DFT results

Within r2SCAN+rVV10, a substitutional Pd impurity at the Pt site (next to 3 Ca, 3 In, 1 La and 4 Pt) in CaLaPt4In2 (space group P-6m2, #187) (1 in 16) is found to have a substitution energy of 0.14 eV.